{"formula": "Ba₅CrN₅", "sg": "C2/m", "xc": "r²SCAN+rVV10 shifted to the HSE06 gap", "refractive index at long wavelengths": 3.30, "electronic permittivity": 10.9, "refractive index at 589 nm": 2.75, "birefringence at long wavelengths": 0.824, "birefringence at 589 nm": 0.482, "onset of direct absorption at 1 per μm [eV]": 0.61}